Simulation summary

Ga1 Hf1 Rh2 (P4/mmm, No. 123) by DFT (r2SCAN) => unscreened Drude plasma energy 4.39 eV, smallest principal value of unscreened ħω_p 2.82 eV, ħω of the lowest plasmon 17.10 eV, solar absorptance of an opaque sample 50 %, daylight transmittance of a 10 nm film 23 %, spectral width of the hyperbolic regime 0.00 eV
O8 V3 Zn2 (C2/m, No. 12) by r2SCAN+U => mh* along b 5.0 m_0, hole mass 19° off the c-axis 7.0 m_0, hole eff. mass (19° from bc-plane normal) 32 m_0
TlMnNpBr6 (P-31c) by r2SCAN+U+rVV10 => electron effective mass mn* (density of states) 28 m_0, effective density of states in the conduction band at 300 K 3.7e+21 cm^-3, gap to the next-higher conduction band in the same spin channel 0.00 eV, effective mass of a hole (m*h) 31 m_0, effective hole mass for density of states calculations 18 m_0, valence band effective density of states Nv at 300 K 1.9e+21 cm^-3
Sr2LaAg3 (Cmmm) by DFT (r2SCAN) => mean atomic volume 29.1 Å³ per atom
Cu3 Mg2 Pt4 (C2/m, No. 12) by DFT (r2SCAN) => EFG tensor eigenvalue Vzz for Mg 0.82 ×10²¹ V/m², EFG asymmetry parameter η at the Mg site 0.88, Mg quadrupolar coupling magnitude 3.94 MHz, max. NQR freq. (Mg) 1.06 MHz
K4 Np1 Pa3 Se8 (R-3m, No. 166) by r2SCAN+rVV10 => Bader partial charge averaged over K sites 0.79 e, Bader partial charge averaged over Pa sites 1.87 e, Bader partial charge averaged over Np sites 1.75 e, Bader partial charge averaged over Se sites -1.32 e
Au5 Ge1 (C2, No. 5) by DFT (r2SCAN) => unscreened Drude plasma energy 5.88 eV, smallest principal value of unscreened ħω_p 5.05 eV, −Re(ε)/Im(ε) at a wavelength of 633 nm 0.71, solar absorptance of an opaque sample 29 %, daylight transmittance of a 10 nm film 25 %, spectral width of the hyperbolic regime 0.00 eV
brownmillerite Sr2Mn2O5 (Ima2, No. 46) by r2SCAN+U => paramagnetic Curie temperature θp -41 K
Ba1 Pd1 Si3 Sr1 (Fmmm, No. 69) by DFT (r2SCAN) => formation energy from the elements -0.67 eV/atom
K2 Li2 Pa1 S4 (C2/m, No. 12) by DFT (r2SCAN) => calculated smallest direct gap 0.83 eV, calculated electronic band gap Eg with SOC included 0.70 eV
Mn3In2F8 (C2/m) by r2SCAN+U+rVV10 => EFG tensor eigenvalue Vzz for In -6.88 ×10²¹ V/m², EFG asymmetry parameter η at the In site 0.05, In quadrupolar coupling magnitude 128 MHz, max. NQR freq. (In) 21.4 MHz
Mn1 O4 Pu1 (Cmmm, No. 65) by r2SCAN+U => magnetic moment at the Mn site 3.53 Bohr magnetons, magnetic moment at the Pu site 2.73 Bohr magnetons